First-principles data

[optB88-vdW//rev-vdW-DF2] CH3O on Ru(10-15) with 2.4 Me-amd nm⁻² preadsorbed, 1.69 nm² cell, Me-amd: N,N'-dimethylacetamidinate (remark: the same calculation in rev-vdW-DF2 missed its lab check on clean surfaces; the clean surface's cell may differ in width): change in E_ads with respect to the pristine surface (positive = less strongly bound) = 0.66 eV
[RPBE//rev-vdW-DF2] H2 adsorbed on the Mo(321) surface with 2.4 preadsorbed Cp ligands per nm², periodic surface cell of 1.67 square nanometres (remark: the same calculation in rev-vdW-DF2 missed its lab check on clean surfaces; it may split as it lands; the layer has a lower arrangement that the search missed; the clean surface's cell may differ in width): change in E_ads with respect to the pristine surface (positive = less strongly bound) = 0.07 eV